hexagonal tungsten disilicide by DFT-r2SCAN → lattice constant a 4.581 Å, lattice constant c 6.612 Å; vs experiment: a = 4.61, c = 6.415 Å (hexagonal C40)
C6Ti5W (space group #2), Cl replacing C (Cl(C)) (next to 4 Ti and 2 W), 1 in 18 by DFT (LDA) → lattice constant a 3.053 Å, lattice constant b 6.121 Å, lattice constant c 6.789 Å, mean distance from the doped site to its 6 nearest neighbours 2.378 Å, change in volume per atom 3.250 %
AsGaInP (space group #156), Se replacing As (Se(As)) (next to 1 Ga and 3 In), 1 in 8 by DFT-PBEsol → lattice constant a 4.082 Å, lattice constant c 13.43 Å, mean distance from the doped site to its 4 nearest neighbours 2.650 Å, change in volume per atom 0.712 %
spinel cadmium indate, Ga replacing Cd (Ga(Cd)), 1 in 4 by DFT-PBE → lattice constant a 9.280 Å, mean distance from the doped site to its 4 nearest neighbours 1.974 Å, change in volume per atom -1.635 %
LaAlO3 (lanthanum aluminate) (space group #140) by DFT-PBE → lattice constant a 5.387 Å, lattice constant c 7.672 Å, density 6.381 g/cm³, mean distance to the nearest neighbour 2.042 Å, shortest distance between two atoms 1.918 Å; vs experiment: LaAlO3 (pseudocubic perovskite, R-3c): density 6.51 g/cm³ (single crystal, 298 K)
MoS8Sn2W (space group #25), Al replacing Sn (Al(Sn)) (site 1 of 2), 1 in 4 by rVV10 → lattice constant a 3.394 Å, lattice constant b 12.00 Å, lattice constant c 6.341 Å, mean distance from the doped site to its 6 nearest neighbours 2.550 Å, change in volume per atom -0.965 %
Al2GaInSb4 (space group #156) by DFT-PBEsol → lattice constant a 4.404 Å, lattice constant c 14.50 Å
fcc palladium by DFT-PBE → lattice constant a 3.939 Å, density 11.56 g/cm³, mean distance to the nearest neighbour 2.786 Å, shortest distance between two atoms 2.786 Å; vs experiment: a = 3.883 Å (fcc, 293 K), density 12 g/cm³ (cubic, 293 K)
hexagonal rubidium magnesium fluoride (space group #194) by DFT-PBEsol → lattice constant a 5.828 Å, lattice constant c 14.22 Å; vs experiment: a = 5.857, c = 14.259 Å (6L hexagonal perovskite)
Al3NiRu (space group #107) by DFT-PBE → lattice constant a 3.086 Å, lattice constant c 14.05 Å
Fe3Ni (space group #65) by DFT-PBEsol (remark: doubtful) → lattice constant a 2.875 Å
MgCu2-type V2Zr, Hf replacing Zr (Hf(Zr)), 1 in 8 by DFT-r2SCAN → lattice constant a 7.331 Å, mean distance from the doped site to its 16 nearest neighbours 3.049 Å, change in volume per atom -0.185 %